Computed values

Q: What does HSE06 give for AuRuNiSi3 (Pm, no. 6)?
A: The ΔEf is -0.32 eV/atom.

Q: What does WC give for Sb3Se3O (P63/m) (remark: doubtful: it includes the strain energy of another functional's geometry)?
A: The ΔEf is -0.38 eV/atom.

Task: estimate the r²SCAN+rVV10 result for YLuSb (P4/nmm) (remark: doubtful: it includes the strain energy of another functional's geometry).
Answer: ΔEf -0.97 eV/atom

Task: estimate the r2SCAN result for ScHf2In3 (Cmmm).
Answer: ΔEf -0.32 eV/atom

Q: What does r2SCAN give for HfTi2Ni4Sb4 (Ama2, no. 40)?
A: The ΔEf is -0.64 eV/atom.

Q: What does PBE+U give for KAg2MnO3 (Pnma, no. 62)?
A: The ΔEf is -1.04 eV/atom.

Q: What does MACE-MPA-0 (machine-learned potential) give for Ti3Co7 (C2/m, no. 12)?
A: The ΔEf is -0.27 eV/atom.

Task: estimate the HSE06 result for Co2Al3 (P-3m1) (remark: doubtful: it includes the strain energy of another functional's geometry).
Answer: ΔEf -0.24 eV/atom

Task: estimate the HSE06+D3(BJ) result for VCl3 (C2/m, no. 12) (remark: doubtful: it includes the strain energy of another functional's geometry).
Answer: ΔEf -1.70 eV/atom
As measured, VCl3 (R-3) has a formation enthalpy of -143 kcal/mol, or -1.55 eV/atom (298 K).

Q: What does r2SCAN give for ordered BeCdSe1.5Te0.5 (C2, no. 5)?
A: The ΔEf is -0.72 eV/atom.

Q: What does LDA give for La3Rh2NiSn3 (P-62m)?
A: The ΔEf is -0.84 eV/atom.

Task: estimate the LDA result for Cr3Ge (P6_3/mmc, no. 194).
Answer: ΔEf 0.02 eV/atom